Formula & Symmetry & Method & Remark & Largest long-lived d-shell local moment in the paramagnetic state [μB] & Largest instantaneous d-shell magnetic moment [μB] \\
\hline
HgMnRb₂Cl₆ & No. 148 & PBEsol+DMFT & not the ground state & 4.841 & 4.858 \\